Simulation summary

[r2SCAN meta-GGA] In3Au4Sb3 (P3m1): average volume per atom = 24 A^3/atom
[r2SCAN meta-GGA] La3Cu9Ga2 (Immm): average volume per atom = 17 A^3/atom